Simulation summary

## ordered NaAl₀.₅Ga₀.₅Se₂ in I4̄2m
DFT (PBEsol) results
volume: 22.4 Å^3/atom

## LaPd₄Zn in Cmmm, -1.5% biaxial strain in the (100) plane
DFT (PBEsol) results
volume: 17.3 Å^3/atom